Simulation summary

Task: estimate the harmonic transition-state theory on rev-vdW-DF2 result for the dissociation of adsorbed HCN into adsorbed CH and N on N-precovered Ir(111) (3.9 N atoms per nm²) (1.03 nm² of surface per periodic cell) (remark: this method missed its lab check on clean surfaces' barriers; the barrier may be too high, as the path starts above the reactants' lowest state; the layer rearranges into a higher form than its reference, and a lower one may exist; any barrier to entering the layer is left out).
Answer: log10 of the reaction probability per collision from the gas (300 °C, if the layer doesn't block it) -6.2

Task: estimate the harmonic transition-state theory on r2SCAN+rVV10//rev-vdW-DF2 result for the reaction HCOOH* → HCOO* + H* on Ru(0001) precovered with 2.9 tmm per nm² (1.02 nm² cell, tmm: trimethylenemethane) (remark: the same calculation in rev-vdW-DF2 missed its lab check on clean surfaces' barriers; the barrier may be too high, as the path starts above the reactants' lowest state; any barrier to entering the layer is left out).
Answer: log10 of the reaction probability per collision from the gas (300 °C, if the layer doesn't block it) -0.8